Calculated properties

amorphous Al<sub>2</sub>O<sub>3</sub> layer on the SnO(001) substrate, mean line of the regular Sn atoms inside the SnO in a stack | PBEsol on HSE06+D3(BJ) geometries (remark: one small model of the interface) | standard deviation over atoms of the initial-state Sn 3d shift 0.06 eV